First-principles data

formula	space group	case	theory	IP [eV]
Cs₄TeHI(100) slab	I4mm	14.1 Å thick	r2SCAN meta-GGA	2.75
Ba3MgGe2	Ibam	(010) surface, 15.3 Å film	HSE12+SOC	2.22
ThNa₂As₂(101̄1) slab	P3̄m1	6.9 Å thick	HISS	3.42
NaCdAs	F-43m	(110) surface, 13.8 Å film	DFT (PBEsol)	3.59